## CoMnS [No. 216]
PBEsol results
average volume per atom: 12.7 Å^3/atom

## ordered Mg0.5Zn0.5S0.25Te0.75 [No. 6], +1.6% biaxial strain in the (001) plane
PBEsol results
average volume per atom: 28.5 Å^3/atom

## zinc tantalate [No. 12]
PBEsol results
shortest Zn nearest-neighbour distance: 1.947 Å
largest Zn–ligand distance in the first coordination shell: 1.947 Å

## ordered Si0.125Ge0.875 [No. 156], -4.5% uniaxial strain along [0001]
Tersoff (force field) results
remark: without LO-TO splitting
highest-frequency Γ mode without LO–TO splitting: 451 cm^-1

## Ti2CN [No. 123], +1.6% uniaxial strain along [100]
PBE results
lowest zone-center optical phonon frequency (negative if imaginary): 283.5 cm^-1

## SrCaAsI [Pmm2]
HSE03 results
computed bandgap: 1.15 eV

## NiCo2Si6 [No. 164]
r2SCAN results
remark: without LO-TO splitting
highest-frequency Γ mode without LO–TO splitting: 418 cm^-1

## manganese [No. 229], at 6 GPa
SCAN results
density of electronic states g(E) within roughly 0.2 eV on either side of the Fermi level: 1.616 states/eV per atom
mean magnitude of the group velocity on the Fermi surface: 3.065 10⁵ m/s
spin polarisation of the electronic states near the Fermi level: 56.59 %
largest local magnetic moment (spin contribution): 0.855 Bohr magnetons
experiment: Mn (α (A12), I-43m) at ambient pressure: ordered moment = 0.5 μB (for Mn, 24g1 site)